First-principles data

At the DFT (r2SCAN) level, Hf2NiPdCu2Al2 (P-4m2, tetragonal) shows a perceptual lightness L* of 71, a redness (a*) of 7, a CIE 1976 b* coordinate of 6 and a C*_ab of 9.